Relaxed structures from a DFT study of interstitial N near the interface of SiO2 on Si3N4

They can include metastable forms and reference structures, such as a clean host or a free molecule. Learned potentials proposed many of the starting structures, and made any amorphous part.

A periodic cell (H11N82O75Si97, charge -3), relaxed in HSE06:
265
Lattice="11.3 0 0 0 11.3 0 0.0291 0.0511 25.4063" pbc="T T T"
O 6.331 10.161 0.138
Si 6.891 8.639 0.262
Si 3.245 9.743 0.313
O 10.517 10.609 0.336
O 9.016 5.956 0.377
N 1.83 6.5 0.366
N 10.747 7.889 0.438
Si 9.671 2.282 0.706
O 5.016 5.942 0.807
N 4.221 8.389 0.823
O 11.124 2.978 0.933
N 1.703 9.288 0.878
Si 1.186 2.045 1.074
Si 6.151 4.825 1.113
N 3.81 11.163 1.075
N 8.343 3.136 1.291
Si 3.507 3.858 1.344
Si 5.538 10.934 1.283
Si 10.033 6.653 1.433
N 6.298 1.067 1.601
O 2.593 2.561 1.674
N 5.117 3.538 1.733
N 9.29 0.902 1.822
N 6.653 7.979 1.838
Si 10.648 11.159 1.901
N 11.236 5.546 2
Si 1.557 6.167 1.994
Si 7.802 1.635 2.067
N 0.705 0.905 2.211
N 2.734 4.981 2.345
N 7.146 5.312 2.438
Si 5.064 8.439 2.397
Si 1.342 9.218 2.589
Si 5.546 2.173 2.729
Si 8.078 3.927 2.817
N 11.016 9.792 2.849
N 5.237 10.084 2.79
N 9.181 7.17 2.896
Si 3.785 11.05 2.887
Si 7.427 6.951 2.988
H 10.301 9.084 2.972
N 1.52 7.57 3.096
N 7.106 2.575 3.386
Si 11.019 4.658 3.462
H 3.626 6.944 3.489
N 2.417 10.213 3.497
N 4.337 1.285 3.618
N 0.9 3.44 3.729
N 9.536 3.9 3.726
N 4.434 7.508 3.694
Si 0.737 1.705 3.848
Si 2.408 4.243 3.864
H 9.767 1.911 4.202
N 10.501 1.263 4.443
Si 9.692 6.783 4.546
N 11.191 6.038 4.626
N 6.836 7.429 4.583
N 2.439 5.663 4.743
Si 1.387 6.93 4.763
N 1.997 1.145 4.882
N 3.467 3.521 4.979
Si 3.562 1.857 5.136
H 7.538 2.536 5.111
N 8.46 5.633 5.051
Si 1.943 10.719 5.124
Si 5.257 7.223 5.186
Si 9.096 4.135 5.46
N 0.391 10.396 5.697
Si 10.332 0.274 5.785
N 8.147 2.838 5.87
Si 7.81 6.898 5.93
N 9.301 7.802 5.868
Si 3.345 4.97 5.976
N 4.887 5.68 6.005
H 5.602 10.659 6.012
N 3.115 10.13 6.217
N 8.968 10.654 6.216
N 1.895 7.67 6.253
H 10.847 5.167 6.485
N 5.078 8.281 6.565
N 4.205 1.488 6.664
N 10.184 4.44 6.7
Si 4.481 11.088 6.842
Si 3.382 8.536 6.854
Si 9.294 9.12 6.926
N 10.774 0.83 7.304
N 6.827 0.94 7.444
Si 7.474 2.478 7.4
N 2.335 5.088 7.384
Si 5.814 5.241 7.421
N 7.011 6.553 7.38
Si 0.383 10.635 7.427
N 6.066 3.542 7.55
Si 7.876 10.976 7.607
N 7.662 9.188 7.664
Si 1.885 6.718 7.768
Si 6.338 8.138 7.862
N 10.757 9.28 7.967
Si 4.77 2.447 8.135
N 1.612 0.192 8.296
N 0.573 3.135 8.28
Si 10.251 3.798 8.26
N 3.223 7.611 8.338
N 8.909 2.744 8.431
Si 0.48 1.474 8.496
N 4.297 10.577 8.468
Si 2.002 3.958 8.658
N 3.245 2.891 8.908
N 4.929 5.475 8.851
N 0.578 6.886 8.896
N 8.678 11.215 9.115
Si 0.253 8.54 9.28
Si 2.735 10.719 9.326
Si 9.263 1.482 9.532
Si 4.35 6.942 9.469
N 5.673 8.06 9.491
H 5.257 4.848 9.576
N 10.224 4.847 9.621
Si 5.043 0.222 9.743
N 5.252 1.865 9.668
N 1.734 9.388 9.797
N 10.902 1.237 9.953
N 1.767 4.839 10.138
Si 0.282 5.702 10.197
H 9.472 4.664 10.268
N 6.318 10.598 10.362
Si 3.416 2.113 10.526
N 3.51 0.322 10.574
Si 7.865 11.252 10.607
N 8.284 1.633 10.924
N 10.913 8.685 10.867
Si 5.887 9.044 10.884
H 8.812 7.04 11.031
O 1.758 1.997 11.112
N 3.902 6.456 11.056
Si 0.44 1.115 11.427
Si 2.966 4.966 11.353
Si 1.174 9.281 11.413
N 3.762 3.475 11.709
Si 9.993 7.54 11.745
N 11.187 6.254 11.817
O 7.078 8.704 11.961
N 4.508 9.076 11.96
N 0.958 10.813 12.124
N 8.605 10.819 12.154
Si 3.737 7.588 12.337
Si 8.934 1.229 12.439
N 2.026 8.057 12.396
N 10.58 1.673 12.609
O 2.275 5.473 12.757
Si 1.158 6.629 12.914
O 5.628 4.704 13.038
Si 7.414 9.971 12.974
N 6.037 11.055 13.06
Si 4.466 3.542 13.292
N 9.617 8.161 13.304
Si 4.581 10.206 13.306
H 10.211 8.951 13.529
O 3.228 11.043 13.541
O 7.895 1.711 13.613
O 5.269 2.21 13.691
Si 1.627 10.841 13.694
N 4.624 7.021 13.816
O 7.432 6.767 13.943
Si 6.418 1.156 13.961
Si 5.99 5.955 13.974
Si 11.298 2.03 14.128
N 0.841 3.39 14.344
O 0.931 0.711 14.492
O 0.816 6.929 14.489
Si 8.408 7.971 14.495
O 3.522 3.795 14.624
O 1.302 9.524 14.593
N 7.585 9.477 14.632
N 4.867 9.547 14.914
O 10.05 1.827 15.168
Si 4.48 7.943 15.262
Si 2.092 3.4 15.386
O 6.209 5.202 15.409
Si 1.451 8.134 15.381
O 6.39 0.546 15.487
Si 6.298 10.211 15.61
O 2.973 7.792 15.794
O 9.099 7.812 15.955
O 2.396 1.959 16.256
O 5.538 7.425 16.415
O 1.63 4.47 16.639
Si 10.204 1.948 16.736
Si 6.315 6.036 16.771
O 0.769 8.337 16.84
O 10.508 5.88 16.856
Si 9.298 6.859 17.233
O 0.084 1.022 17.334
Si 1.692 0.975 17.339
O 8.753 1.514 17.271
O 10.508 3.415 17.294
O 6.208 10.007 17.25
Si 0.189 4.684 17.35
O 7.809 6.203 17.391
O 1.974 10.637 17.468
O 5.5 5.179 17.836
Si 1.219 9.316 18.053
O 4.73 2.807 18.402
Si 7.99 1.811 18.625
Si 5.865 10.795 18.621
O 2.285 1.585 18.74
O 7.307 3.281 18.664
O 9.659 7.59 18.661
O 4.407 0.179 18.778
O 6.846 0.733 18.823
Si 5.828 3.932 18.777
O 11.122 9.761 18.762
O 0.392 5.001 18.929
Si 3.841 1.662 19.122
O 2.09 8.425 19.15
Si 10.002 8.904 19.547
O 9.052 1.551 19.81
O 8.593 9.645 19.814
O 6.057 9.848 19.942
O 5.739 4.623 20.236
O 3.832 6.591 20.206
Si 2.481 7.487 20.429
Si 0.682 4.965 20.488
O 3.916 2.143 20.671
O 1.804 3.824 20.733
O 1.292 6.444 20.85
Si 7.381 9.864 20.875
Si 4.822 5.639 21.089
O 10.622 8.782 21.062
Si 8.964 1.007 21.319
O 10.634 4.565 21.358
Si 3.111 3.268 21.496
O 7.667 11.329 21.564
O 10.243 0.088 21.674
O 2.839 8.457 21.696
O 3.948 4.582 21.96
O 5.774 6.56 21.993
O 7.28 8.71 22.013
O 8.956 2.409 22.139
Si 10.85 9.974 22.16
O 1.127 10.28 22.399
Si 10.044 3.562 22.519
O 2.663 2.486 22.812
Si 6.813 7.41 22.884
O 11.299 2.702 23.035
Si 2.193 9.203 22.966
O 8.086 6.478 23.277
O 10.148 9.462 23.516
Si 1.426 2.963 23.703
O 9.347 4.35 23.75
O 1.47 4.64 23.778
O 1.288 8.146 23.8
O 3.699 6.564 24.025
O 3.239 9.815 24.057
N 6.133 7.799 24.406
Si 8.34 5.39 24.469
Si 2.563 5.525 24.607
H 9.576 1.847 24.741
O 1.538 1.901 24.918
O 6.932 4.79 25.04
Si 9.982 9.287 25.11
O 3.381 4.257 25.197
Si 4.726 7.185 25.156
Si 1.101 8.01 25.399
O 8.462 8.901 25.361

A periodic cell (H11N82O75Si97, charge -2, net moment 1 μB), relaxed in HSE06:
265
Lattice="11.3 0 0 0 11.3 0 0.0291 0.0511 25.4063" pbc="T T T"
O 6.328 10.164 0.139
Si 6.888 8.644 0.259
Si 3.243 9.751 0.318
O 10.514 10.611 0.334
O 9.029 5.943 0.369
N 1.827 6.504 0.361
N 10.745 7.891 0.431
Si 9.668 2.283 0.705
O 5.015 5.941 0.797
N 4.219 8.391 0.819
O 11.12 2.981 0.935
N 1.702 9.292 0.88
Si 1.182 2.049 1.075
Si 6.152 4.825 1.103
N 3.808 11.168 1.082
N 8.338 3.135 1.287
Si 3.506 3.86 1.34
Si 5.536 10.935 1.286
Si 10.035 6.653 1.427
N 6.295 1.067 1.604
O 2.591 2.564 1.673
N 5.117 3.539 1.726
N 9.289 0.904 1.822
N 6.65 7.981 1.834
Si 10.646 11.16 1.899
N 11.237 5.548 1.999
Si 1.557 6.169 1.989
Si 7.8 1.635 2.066
N 0.703 0.907 2.213
N 2.736 4.985 2.344
N 7.145 5.314 2.43
Si 5.061 8.44 2.393
Si 1.339 9.22 2.589
Si 5.544 2.176 2.728
Si 8.075 3.928 2.811
N 5.234 10.082 2.793
N 9.179 7.168 2.892
N 11.013 9.794 2.851
Si 3.784 11.051 2.89
Si 7.424 6.951 2.981
H 10.298 9.085 2.967
N 1.517 7.571 3.094
N 7.104 2.578 3.386
Si 11.017 4.658 3.459
H 3.626 6.937 3.481
N 2.413 10.215 3.502
N 4.335 1.286 3.622
N 0.899 3.442 3.728
N 9.534 3.898 3.723
N 4.429 7.507 3.691
Si 0.735 1.708 3.846
Si 2.407 4.244 3.859
H 9.763 1.909 4.188
N 10.498 1.269 4.447
Si 9.687 6.782 4.542
N 11.187 6.038 4.627
N 6.833 7.424 4.581
N 2.433 5.663 4.744
Si 1.381 6.93 4.756
N 1.992 1.148 4.887
N 3.464 3.522 4.979
Si 3.558 1.859 5.134
H 7.529 2.534 5.111
N 8.459 5.628 5.053
Si 1.937 10.723 5.123
Si 5.253 7.222 5.179
Si 9.091 4.128 5.453
N 0.383 10.402 5.701
Si 10.324 0.279 5.784
N 8.137 2.834 5.873
Si 7.804 6.892 5.926
N 9.292 7.803 5.866
Si 3.342 4.969 5.971
N 4.881 5.682 6.008
H 5.6 10.663 6.02
N 3.107 10.133 6.223
N 8.959 10.66 6.221
N 1.89 7.67 6.25
H 10.851 5.149 6.469
N 5.073 8.282 6.562
N 4.197 1.49 6.671
N 10.183 4.428 6.693
Si 3.376 8.535 6.845
Si 4.474 11.09 6.842
Si 9.284 9.12 6.92
N 10.761 0.831 7.311
Si 7.465 2.481 7.402
N 2.333 5.089 7.388
Si 5.807 5.244 7.421
N 7.007 6.554 7.381
Si 0.374 10.636 7.426
N 6.815 0.943 7.473
N 6.058 3.543 7.562
Si 7.87 10.978 7.609
N 7.657 9.192 7.673
Si 1.881 6.72 7.76
Si 6.333 8.139 7.855
N 10.748 9.281 7.968
Si 4.763 2.446 8.136
N 1.6 0.192 8.305
N 0.565 3.138 8.288
Si 10.243 3.801 8.256
N 3.216 7.616 8.336
N 8.9 2.75 8.44
Si 0.472 1.478 8.488
N 4.292 10.582 8.473
Si 1.997 3.96 8.655
N 3.232 2.886 8.917
N 4.922 5.477 8.854
N 0.579 6.886 8.899
N 8.679 11.22 9.121
Si 0.246 8.537 9.272
Si 2.73 10.718 9.322
Si 9.257 1.489 9.534
Si 4.342 6.946 9.461
N 5.667 8.063 9.49
N 10.221 4.845 9.621
H 5.266 4.86 9.58
Si 5.035 0.221 9.746
N 5.23 1.869 9.686
N 1.728 9.388 9.8
N 10.901 1.249 9.963
N 1.76 4.832 10.146
H 9.433 4.717 10.236
Si 0.277 5.701 10.191
N 6.311 10.602 10.373
Si 3.427 2.109 10.523
N 3.497 0.318 10.581
Si 7.86 11.247 10.602
N 8.275 1.633 10.936
N 10.907 8.68 10.866
Si 5.884 9.042 10.878
H 8.805 7.031 11.035
N 3.892 6.462 11.055
O 1.761 2 11.194
Si 2.964 4.974 11.348
Si 0.445 1.097 11.418
Si 1.165 9.273 11.407
N 3.767 3.48 11.712
Si 9.987 7.537 11.742
N 11.184 6.252 11.819
O 7.069 8.698 11.964
N 4.504 9.083 11.961
N 0.936 10.802 12.135
N 8.604 10.808 12.154
Si 3.737 7.595 12.333
Si 8.915 1.21 12.437
N 2.025 8.068 12.412
N 10.569 1.663 12.62
O 2.265 5.467 12.762
Si 1.155 6.639 12.907
O 5.653 4.713 13.024
Si 7.412 9.958 12.976
N 6.041 11.054 13.073
Si 4.517 3.539 13.257
N 9.617 8.164 13.303
Si 4.58 10.206 13.304
H 10.203 8.964 13.513
O 3.22 11.04 13.556
O 7.94 1.667 13.674
O 5.316 2.222 13.696
Si 1.623 10.82 13.688
N 4.624 7.016 13.809
O 7.442 6.764 13.94
Si 6.437 1.139 13.986
Si 6 5.966 13.967
Si 11.295 1.995 14.095
N 0.958 3.392 14.254
O 0.942 0.735 14.479
O 0.801 6.922 14.486
Si 8.417 7.965 14.499
O 3.541 3.759 14.613
O 1.264 9.54 14.621
N 7.588 9.469 14.639
N 4.862 9.541 14.908
O 10.191 2.199 15.246
Si 4.471 7.938 15.253
Si 2.195 3.376 15.446
O 6.202 5.203 15.4
Si 1.434 8.129 15.38
O 6.382 0.531 15.508
Si 6.292 10.191 15.616
O 2.96 7.788 15.77
O 9.113 7.777 15.954
O 2.39 1.934 16.256
O 5.513 7.415 16.414
O 1.537 4.421 16.569
Si 10.245 2 16.83
Si 6.287 6.028 16.77
O 10.438 5.786 16.875
O 0.769 8.298 16.851
O 8.765 1.547 17.219
Si 9.271 6.837 17.247
O 6.187 9.969 17.248
O 0.091 0.96 17.264
Si 1.698 0.921 17.357
Si 0.182 4.696 17.449
O 7.773 6.206 17.404
O 1.982 10.597 17.473
O 10.603 3.36 17.594
O 5.462 5.152 17.81
Si 1.219 9.274 18.07
O 4.706 2.796 18.4
Si 7.979 1.8 18.587
O 7.288 3.266 18.627
Si 5.856 10.774 18.614
O 6.844 0.714 18.749
O 2.278 1.568 18.733
O 9.667 7.565 18.66
O 4.4 0.166 18.774
Si 5.811 3.921 18.768
O 11.12 9.738 18.755
O 0.53 5.155 18.945
Si 3.838 1.644 19.136
O 2.091 8.4 19.167
Si 9.998 8.886 19.552
O 9.048 1.522 19.757
O 8.585 9.623 19.797
O 6.055 9.848 19.941
O 5.748 4.621 20.218
O 3.847 6.589 20.219
Si 0.731 5.004 20.53
Si 2.511 7.498 20.469
O 3.912 2.124 20.678
O 1.832 3.835 20.721
O 1.333 6.465 20.948
Si 7.384 9.86 20.871
Si 4.842 5.632 21.095
O 10.62 8.773 21.06
Si 8.975 1.005 21.284
O 10.657 4.575 21.331
Si 3.124 3.264 21.507
O 7.673 11.337 21.532
O 10.249 0.081 21.637
O 2.879 8.494 21.704
O 3.978 4.566 21.962
O 5.8 6.551 21.988
O 7.283 8.716 22.012
O 8.974 2.42 22.076
Si 10.853 9.975 22.155
O 1.13 10.284 22.381
Si 10.053 3.57 22.495
O 2.661 2.483 22.815
Si 6.823 7.414 22.889
O 11.303 2.708 23.016
Si 2.203 9.225 22.972
O 8.101 6.492 23.28
O 10.148 9.477 23.51
Si 1.424 2.967 23.704
O 9.341 4.35 23.718
O 1.471 4.644 23.764
O 1.297 8.162 23.797
O 3.697 6.565 24.017
O 3.24 9.842 24.063
N 6.13 7.804 24.401
Si 8.346 5.389 24.461
Si 2.561 5.529 24.603
H 9.578 1.851 24.737
O 1.528 1.905 24.917
O 6.936 4.793 25.03
Si 9.979 9.29 25.106
O 3.372 4.258 25.192
Si 4.724 7.187 25.151
Si 1.101 8.017 25.396
O 8.459 8.901 25.351

A periodic cell (H11N82O75Si97, charge +1, net moment 2 μB), relaxed in HSE06:
265
Lattice="11.3 0 0 0 11.3 0 0.0291 0.0511 25.4063" pbc="T T T"
O 6.323 10.171 0.138
Si 6.886 8.652 0.234
N 1.81 6.497 0.333
Si 3.229 9.761 0.304
O 10.51 10.609 0.324
O 9.04 5.894 0.352
N 10.735 7.889 0.409
Si 9.642 2.266 0.693
O 5.009 5.948 0.788
N 4.209 8.395 0.799
O 11.091 2.964 0.947
N 1.692 9.289 0.873
Si 1.164 2.045 1.068
Si 6.139 4.822 1.072
N 3.793 11.171 1.09
N 8.306 3.108 1.285
Si 3.495 3.851 1.317
Si 5.524 10.931 1.282
Si 10.032 6.632 1.39
N 6.282 1.056 1.624
O 2.568 2.567 1.682
N 5.104 3.535 1.718
N 9.279 0.891 1.841
N 6.646 7.987 1.821
Si 10.633 11.143 1.88
N 11.225 5.528 1.995
Si 1.543 6.154 1.953
Si 7.788 1.614 2.079
N 0.686 0.903 2.223
N 2.731 4.984 2.327
N 7.126 5.301 2.419
Si 5.048 8.436 2.36
Si 1.316 9.211 2.563
Si 5.533 2.179 2.717
Si 8.046 3.91 2.791
N 5.218 10.072 2.798
Si 7.412 6.939 2.934
N 9.168 7.113 2.888
H 10.287 9.066 2.929
N 10.995 9.787 2.851
Si 3.77 11.037 2.874
N 1.487 7.561 3.067
N 7.089 2.568 3.416
Si 10.995 4.626 3.439
H 3.645 6.897 3.455
N 2.395 10.201 3.501
N 4.319 1.282 3.623
N 0.89 3.435 3.736
N 9.506 3.852 3.721
N 4.421 7.501 3.677
Si 0.718 1.706 3.83
Si 2.393 4.25 3.83
H 9.729 1.842 4.089
N 10.481 1.296 4.476
Si 9.666 6.71 4.519
N 11.174 5.997 4.639
N 6.844 7.374 4.571
N 2.432 5.678 4.716
Si 1.353 6.924 4.701
N 1.97 1.151 4.907
N 3.44 3.531 4.983
Si 3.537 1.869 5.084
N 8.457 5.539 5.119
Si 5.261 7.207 5.139
Si 1.907 10.725 5.082
H 7.438 2.428 5.226
Si 9.047 3.997 5.435
N 0.341 10.413 5.667
Si 10.294 0.308 5.793
N 9.268 7.773 5.833
Si 3.326 4.994 5.935
Si 7.797 6.834 5.909
N 8.101 2.679 5.97
N 4.888 5.663 6.005
N 1.865 7.701 6.195
N 3.097 10.137 6.212
H 5.62 10.68 6.283
N 8.94 10.677 6.311
H 10.867 4.956 6.362
N 5.08 8.27 6.548
N 10.195 4.248 6.634
N 4.219 1.52 6.653
Si 3.368 8.517 6.771
Si 9.294 9.066 6.882
Si 4.359 11.108 6.878
N 2.289 5.165 7.347
N 10.741 0.812 7.354
Si 5.819 5.259 7.407
N 7.019 6.55 7.39
Si 0.369 10.609 7.365
Si 7.514 2.456 7.563
N 6.107 3.529 7.638
Si 1.831 6.789 7.711
Si 6.341 8.127 7.845
N 7.721 9.15 7.779
Si 8.043 10.878 7.812
N 6.845 0.834 7.923
N 10.756 9.271 7.937
Si 4.71 2.538 8.038
N 1.652 0.168 8.132
Si 10.271 3.738 8.22
N 0.608 3.115 8.254
N 3.162 7.687 8.309
Si 0.556 1.458 8.415
N 8.966 2.649 8.554
Si 1.969 4.044 8.581
N 4.291 10.782 8.607
N 3.288 3.072 8.846
N 4.916 5.521 8.819
N 0.577 6.947 8.909
Si 5.696 0.343 9.198
Si 0.221 8.586 9.276
Si 2.687 10.858 9.325
N 8.897 11.164 9.305
Si 4.294 6.988 9.405
N 10.22 4.821 9.544
N 5.607 8.125 9.451
H 5.29 4.969 9.58
Si 9.461 1.45 9.71
N 5.135 1.842 9.653
N 1.68 9.531 9.86
H 9.318 4.923 9.983
N 11.177 1.271 10.053
N 1.675 4.82 10.099
Si 0.22 5.733 10.142
Si 3.619 2.261 10.347
N 6.444 10.643 10.323
N 2.608 0.843 10.574
Si 5.81 9.118 10.827
Si 8.019 11.184 10.76
H 8.76 7.032 10.911
N 10.861 8.673 10.866
N 3.826 6.432 10.987
N 8.482 1.589 11.1
Si 1 0.775 11.218
Si 2.876 4.982 11.289
Si 1.119 9.193 11.441
N 3.495 3.383 11.676
Si 9.9 7.512 11.705
N 11.112 6.238 11.776
O 6.949 8.707 11.934
N 4.378 9.084 11.868
O 0.442 3.297 12.137
N 0.853 10.697 12.242
Si 3.693 7.55 12.283
N 1.97 7.997 12.396
N 8.449 10.814 12.403
N 0.784 2.191 12.54
Si 8.554 1.213 12.736
O 2.174 5.406 12.712
Si 1.072 6.586 12.893
Si 7.219 9.877 13.06
N 5.843 10.977 13.057
O 5.232 4.503 13.163
N 9.441 8.081 13.252
Si 4.431 10.09 13.306
Si 4.048 3.378 13.355
O 3.095 10.968 13.529
O 9.831 1.555 13.643
O 7.352 1.834 13.619
H 10.038 8.841 13.559
N 4.546 6.947 13.726
O 4.742 2.011 13.828
O 7.292 6.575 13.839
Si 1.551 10.626 13.8
Si 6.008 1.059 14.04
Si 5.83 5.79 13.963
Si 11.283 1.768 14.185
O 2.831 3.537 14.501
O 0.698 6.797 14.468
Si 8.248 7.784 14.456
O 0.824 0.497 14.609
O 1.238 9.332 14.671
N 7.375 9.28 14.658
N 4.664 9.42 14.889
Si 4.374 7.795 15.216
N 0.124 2.842 15.445
O 6.082 5.069 15.399
O 6.146 0.375 15.507
Si 1.375 7.919 15.45
Si 6.102 10.027 15.645
Si 1.854 3.213 15.786
O 2.896 7.512 15.756
O 9.043 7.581 15.853
O 5.492 7.322 16.307
O 2.39 1.817 16.461
O 1.611 4.508 16.761
Si 6.229 5.935 16.755
Si 10.612 2.255 16.947
O 0.768 8.132 16.921
O 9.023 1.958 16.965
O 10.405 5.686 16.962
Si 9.21 6.746 17.235
O 6.028 9.786 17.242
O 0.103 0.924 17.399
O 7.72 6.097 17.36
O 1.979 10.459 17.525
Si 1.704 0.774 17.556
Si 0.27 4.822 17.68
O 5.389 5.137 17.827
O 10.917 3.39 18.03
Si 1.223 9.135 18.139
O 7.088 0.577 18.234
Si 8.087 1.82 18.315
O 4.608 2.833 18.42
O 7.221 3.184 18.492
Si 5.95 10.784 18.525
O 9.574 7.538 18.609
O 4.549 0.249 18.739
Si 5.783 3.89 18.762
O 11.115 9.635 18.75
O 2.293 1.39 18.927
O 0.626 5.478 19.085
Si 3.869 1.631 19.209
O 2.111 8.31 19.229
O 9.069 1.478 19.548
Si 9.965 8.82 19.546
O 8.585 9.601 19.775
O 6.108 9.945 19.901
O 5.813 4.587 20.212
O 3.919 6.574 20.252
Si 0.828 5.09 20.648
Si 2.605 7.487 20.562
O 3.991 2.122 20.737
O 1.905 3.875 20.703
Si 7.408 9.897 20.857
Si 9.026 1.023 21.108
Si 4.916 5.6 21.108
O 10.59 8.715 21.054
O 1.469 6.487 21.183
O 7.707 0.101 21.431
O 10.732 4.629 21.368
O 10.268 0.061 21.5
Si 3.17 3.268 21.53
O 2.987 8.552 21.729
O 9.044 2.454 21.867
O 4.051 4.548 21.993
O 5.877 6.529 21.983
O 7.275 8.767 22.011
Si 10.847 9.968 22.095
O 1.127 10.269 22.316
Si 10.066 3.576 22.445
O 2.647 2.48 22.809
Si 6.854 7.441 22.878
O 11.278 2.694 23.026
Si 2.218 9.261 22.955
O 8.141 6.541 23.295
O 10.146 9.521 23.479
Si 1.406 2.955 23.691
O 9.282 4.309 23.66
O 1.461 4.633 23.75
O 1.312 8.193 23.782
O 3.694 6.564 24
O 3.223 9.899 24.065
Si 8.344 5.382 24.424
N 6.129 7.811 24.386
Si 2.555 5.524 24.571
H 9.552 1.823 24.731
O 1.515 1.902 24.918
O 6.931 4.799 25.011
Si 4.722 7.188 25.125
Si 9.974 9.296 25.067
O 3.366 4.256 25.177
O 8.458 8.907 25.338
Si 1.094 8.018 25.368
